Computed values

Substitutional Cr on the Mn site in L21 MnRh2Al (site fraction 1/8) was studied in PET-OMat-S (machine-learned potential), where its substitution energy equals 0.6 eV.

Within PBEsol, the (100) surface of AgAlO2 [Pna21] (10.7 Å film) is found to have a surface energy of 1.2 J/m².

Within PBEsol+DMFT, Ni9ZnSb2 [P4/mmm] is found to have a largest lasting moment of a d shell in the paramagnet of 0.276 μB and a largest instantaneous moment of a d shell of 1.007 μB.

Within r2SCAN, Cd3AlGa2As3Se3 [Cm] is found to have an electron effective mass of 0.07 electron masses.

The (110) face of TaRuFeAl [F-43m] (12.7 Å thick film) was studied in r2SCAN (remark: doubtful: the cells may be in different spin or electronic states, so their differences needn't come from the stated change), where its surface energy equals 3.0 J/m².

A neutral Se-on-S antisite (site 2 of 2) in Cd5S3Se2 [C2] (30-atom cell) was studied in HSE06, where its mean outward shift of the defect site's first shell of neighbours equals 0.086 Å and its largest shift of a host atom equals 0.087 Å.

Substitutional Br on the Se site (next to 4 Ca and 1 Sn) in Ca2SnSe4 [Pbam] (site fraction 1/16) was studied in r2SCAN, where its calculated widest gap near the Fermi level equals 0.895 eV and its calculated gap between filled and empty levels equals 0.000 eV.

A 2D slab of GaCl [C2/m] (1-layer-thick film) was studied in r²SCAN+D4, where its cleavage energy equals 0.2 J/m².